Calculations on loss of one I atom from adsorbed SiI2OH to the surface, forming SiIOH* and I*, on Si-terminated Mo3Si(110) with r²SCAN+rVV10//rev-vdW-DF2 (remark: the same calculation in rev-vdW-DF2 missed its lab check) yield a reaction barrier measured from the adsorbed reactant of 0.16 eV.